Simulation summary

F/a-SiO2 at 4.1 F atoms nm⁻², F atom (bonded to Hf; one of 4 alike) of intact adsorbed HfF4, coverage 0.69 per nm² by r2SCAN ΔSCF on r2SCAN+rVV10 geometries (remark: not checked against measurements; one small patch, and a learned potential made the glass; the surface is metastable, as it has a lower form) => F 1s core-level shift (CLS) from the line of F bound to Hf in gas-phase HfF4 -1.61 eV, initial-state component of the F 1s binding energy shift with respect to F bound to Hf in gaseous HfF4 -0.41 eV, final-state effect on the F 1s core-electron binding energy shift from F bonded to Hf in gaseous HfF4 -1.20 eV
hydroxylated monoclinic HfO2(-111) surface (2.3 terminal OH/nm², 2.3 bridging OH/nm²), F atom (bonded to C, and to Hf of the surface) of intact adsorbed CH2F2, coverage 0.76 per nm² by HSE06 ΔSCF on r2SCAN+rVV10 geometries (remark: not checked against measurements) => F 1s core-level shift (CLS) from the line of F bound to C in gas-phase CH2F2 -0.72 eV
β-Si3N4 (0001) facet functionalized with NH2 at 6.0/nm² and NH at 6.0/nm², F atom (in ClF, which has no bond to the surface; bonded to Cl; accepting an H bond from N) of reacted ClF3 (split into ClF2 (with no bond to the surface) and F (on N)), coverage 0.67 per nm² by PBEsol ΔSCF on r2SCAN+rVV10 geometries (remark: not checked against measurements; other products may be lower; less sure, as electrons probably drifted into a level that the hole pulls down) => F 1s core-level shift vs. the mean of the 3 F atoms bonded to Cl in gas-phase ClF3 -4.68 eV
hydroxylated α-Al2O3(0001), with 15.3 bridging OH per nm², F atom (in HF, which has no bond to the surface; bonded to H; accepting an H bond from O, donating an H bond to O) of reacted atomic F (turned into HF (with H from the slab, with no bond to the surface)), coverage 0.73 per nm² by PBEsol ΔSCF on r2SCAN+rVV10 geometries (remark: not checked against measurements; other products may be lower) => F 1s core-level shift (CLS) from the line of F bound to H in gas-phase HF -4.96 eV
bare Ta(110) slab, F atom (bonded to 3 Ta of the surface; one of 2 alike) of reacted MoF6 (split into F4Mo (on Ta) and 2 × F (on Ta)), coverage 0.81 per nm² by RPBE ΔSCF on r2SCAN+rVV10 geometries (remark: not checked against measurements; other products may be lower) => F 1s binding energy shift relative to F bonded to Mo in gas-phase MoF6 (work function of the adsorbate-free surface added) -2.98 eV
hydroxylated SnO2(110) surface of rutile carrying 4.7 terminal plus 4.7 bridging OH per nm², F atom (in F5W; bonded to W; accepting an H bond from O; one of 4 alike) of the adsorbed product of the step O-H* + WF6 → O-WF5* + HF, coverage 0.78 per nm² by PBEsol ΔSCF on r2SCAN+rVV10 geometries (remark: not checked against measurements; the product may have lower forms) => F 1s core-level shift (CLS) from the line of F bound to W in gas-phase WF6 -2.46 eV
bare Al(111) slab, F atom (bonded to Al of the surface; one of 2 alike) of reacted hexafluorobutadiene (split into 2 × F (on Al) and C4F4 (on Al)), coverage 0.91 per nm² by PBEsol ΔSCF on r2SCAN+rVV10 geometries (remark: not checked against measurements; other products may be lower) => ΔEB(F 1s) + Φ(adsorbate-free surface), relative to gaseous C4F6 F bonded to C at 1.31 Å -6.93 eV
Ge(100)-(2×1), with one H on each dimer atom, F atom (bonded to Ge of the surface) of reacted NF3 (split into F2N (on Ge) and F (on Ge)), coverage 0.78 per nm² by PBEsol ΔSCF on r2SCAN+rVV10 geometries (remark: not checked against measurements; other products may be lower) => F 1s core-level shift (CLS) from the line of F bound to N in gas-phase NF3 -5.89 eV